Calculated properties

* amorphous InGaZnO4 quenched at 3 K/ps, In atom (with a share of the trapped electrons; neighbours O at 2.10, 2.21, 2.22 and 2.24 Å; nearest metal In at 2.80 Å; 4.08 Å from the defect) at interstitial H (charge -1; as a hydroxyl; nearest metals Ga at 2.4 Å, Ga at 2.5 Å, Zn at 2.5 Å, Ga at 2.6 Å and In at 2.7 Å): DFT (r2SCAN) (remark: a learned potential made the glass; metals trap two of the electrons, and in HSE06 such forms are almost never as stable as charge +1; includes a lasting rearrangement of the glass) change in s-orbital occupation in the atomic sphere relative to the same atom in the defect-free structure 0.14
* a-InGaZnO (In:Ga:Zn = 2:1:1), Ga atom (with a share of the trapped electrons; neighbours O at 1.84, 1.89 and 1.95 Å; nearest metal Zn at 2.37 Å; 2.61 Å from the defect) at an O vacancy holding one H (charge -1; as H on metal; the missing O was bonded to 3 In and 1 Ga; nearest metals In at 1.8 Å, In at 2.4 Å, Ga at 2.6 Å, In at 3.5 Å and In at 3.6 Å): DFT (r2SCAN) (remark: a learned potential made the glass; it may ionize in a larger cell; metals trap two of the electrons, and in HSE06 such forms are almost never as stable as charge +1; includes a lasting rearrangement of the glass) change in s-orbital occupation in the atomic sphere relative to the same atom in the defect-free structure 0.10
* amorphous In-Ga-Zn oxide (In:Ga:Zn = 3:1:1), In atom (with a share of the trapped electrons; neighbours O at 2.06, 2.07, 2.18 and 2.18 Å; nearest metal In at 2.72 Å; 2.48 Å from the defect) at interstitial H (charge -1; as a hydroxyl; nearest metals Ga at 2.3 Å, In at 2.5 Å, In at 2.5 Å, In at 2.8 Å and Ga at 2.9 Å): DFT (r2SCAN) (remark: a learned potential made the glass; it may ionize in a larger cell; metals trap two of the electrons, and in HSE06 such forms are almost never as stable as charge +1; includes a lasting rearrangement of the glass) change in s-orbital occupation in the atomic sphere relative to the same atom in the defect-free structure 0.06
* a-InGaZnO (In:Ga:Zn = 1:2:1), In atom (with a share of the trapped electrons; neighbours O at 2.22, 2.23 and 2.45 Å; nearest metal Ga at 2.95 Å; 2.9 Å from the defect) at interstitial H (charge -1; as a hydroxyl; nearest metals Ga at 2.3 Å, In at 2.5 Å, Ga at 2.6 Å, In at 2.8 Å and Ga at 2.9 Å): DFT (r2SCAN) (remark: a learned potential made the glass; it may ionize in a larger cell; metals trap two of the electrons, and in HSE06 such forms are almost never as stable as charge +1; includes a lasting rearrangement of the glass) change in s-orbital occupation in the atomic sphere relative to the same atom in the defect-free structure 0.36
* a-InGaZnO (In:Ga:Zn = 2:1:2), In atom (with a share of the trapped electrons; neighbours O at 2.16, 2.18, 2.35, 2.46 and 2.47 Å; nearest metal In at 2.81 Å; 4.37 Å from the defect) at interstitial H (charge -1; as a hydroxyl; nearest metals Ga at 2.3 Å, In at 2.4 Å, Zn at 2.7 Å, In at 2.7 Å and Zn at 2.8 Å): DFT (r2SCAN) (remark: a learned potential made the glass; it may ionize in a larger cell; metals trap two of the electrons, and in HSE06 such forms are almost never as stable as charge +1) change in s-orbital occupation in the atomic sphere relative to the same atom in the defect-free structure 0.16
* a-InGaZnO (In:Ga:Zn = 5:1:3), Zn atom (with a share of the trapped electrons; neighbours O at 1.89, 2.01 and 2.03 Å; nearest metal In at 2.64 Å; 3.81 Å from the defect) at interstitial H (charge -1; as a hydroxyl; nearest metals Ga at 2.4 Å, Ga at 2.5 Å, In at 2.6 Å, Zn at 3.0 Å and In at 3.1 Å): DFT (r2SCAN) (remark: a learned potential made the glass; it may ionize in a larger cell; metals trap two of the electrons, and in HSE06 such forms are almost never as stable as charge +1; includes a lasting rearrangement of the glass) change in s-orbital occupation in the atomic sphere relative to the same atom in the defect-free structure 0.05
* a-InGaZnO (In:Ga:Zn = 1:1:2), In atom (with a share of the trapped electrons; neighbours O at 2.14, 2.17, 2.34 and 2.45 Å; nearest metal Zn at 2.62 Å; 1.8 Å from the defect) at an O vacancy (charge 0; the missing O was bonded to 2 In and 2 Zn; nearest metals Zn at 1.7 Å, In at 1.8 Å, In at 2.5 Å, Zn at 2.6 Å and Zn at 3.5 Å): DFT (r2SCAN) (remark: a learned potential made the glass) change in s-orbital occupation in the atomic sphere relative to the same atom in the defect-free structure 0.18
* amorphous Ga-Zn oxide (Ga:Zn = 2:1), Ga atom (with a share of the trapped electrons; neighbours O at 1.86, 1.94 and 1.95 Å; nearest metal Ga at 2.53 Å; 1.42 Å from the defect) at an O vacancy holding one H (charge -1; as H on metal; the missing O was bonded to 3 Ga; nearest metals Ga at 1.4 Å, Ga at 1.6 Å, Ga at 2.2 Å, Ga at 3.4 Å and Zn at 3.4 Å): DFT (r2SCAN) (remark: a learned potential made the glass; metals trap two of the electrons, and in HSE06 such forms are almost never as stable as charge +1) change in s-orbital occupation in the atomic sphere relative to the same atom in the defect-free structure 0.10
* amorphous ternary oxide containing indium and zinc in a mole ratio of 1 to 1, In atom (with a share of the trapped electrons; neighbours O at 2.09, 2.12 and 2.34 Å; nearest metal Zn at 2.95 Å; 3.65 Å from the defect) at interstitial H (charge -1; as a hydroxyl; nearest metals Zn at 2.7 Å, In at 2.7 Å, In at 2.8 Å, Zn at 2.8 Å and In at 3.0 Å): DFT (r2SCAN) (remark: a learned potential made the glass; it may ionize in a larger cell; metals trap two of the electrons, and in HSE06 such forms are almost never as stable as charge +1; includes a lasting rearrangement of the glass) change in s-orbital occupation in the atomic sphere relative to the same atom in the defect-free structure 0.21
* amorphous ternary oxide containing indium and gallium in a mole ratio of 1 to 1, In atom (with a share of the trapped electrons; neighbours O at 2.11, 2.20, 2.27 and 2.41 Å; nearest metal In at 2.93 Å; 3.32 Å from the defect) at interstitial H (charge -1; as a hydroxyl; nearest metals Ga at 2.5 Å, In at 2.6 Å, Ga at 2.8 Å, In at 3.2 Å and In at 3.3 Å): DFT (r2SCAN) (remark: a learned potential made the glass; metals trap two of the electrons, and in HSE06 such forms are almost never as stable as charge +1) change in s-orbital occupation in the atomic sphere relative to the same atom in the defect-free structure 0.09
* amorphous ternary oxide containing indium and gallium in a mole ratio of 3 to 1, Ga atom (with a share of the trapped electrons; neighbours O at 1.86, 1.88 and 1.94 Å; nearest metal In at 2.66 Å; 1.47 Å from the defect) at an O vacancy (charge 0; the missing O was bonded to 3 In and 1 Ga; nearest metals Ga at 1.5 Å, In at 1.8 Å, In at 2.4 Å, In at 3.3 Å and Ga at 3.3 Å): DFT (r2SCAN) (remark: a learned potential made the glass) change in s-orbital occupation in the atomic sphere relative to the same atom in the defect-free structure 0.08
* a-InGaZnO (In:Ga:Zn = 4:1:1), In atom (with a share of the trapped electrons; neighbours O at 2.18, 2.19, 2.23 and 2.56 Å; nearest metal In at 2.95 Å; 1.73 Å from the defect) at an O vacancy holding one H (charge -1; as H on metal; the missing O was bonded to 2 In and 1 Ga; nearest metals In at 1.7 Å, In at 1.8 Å, In at 2.1 Å, In at 3.0 Å and In at 3.6 Å): DFT (r2SCAN) (remark: a learned potential made the glass; it may ionize in a larger cell; metals trap two of the electrons, and in HSE06 such forms are almost never as stable as charge +1) change in s-orbital occupation in the atomic sphere relative to the same atom in the defect-free structure 0.18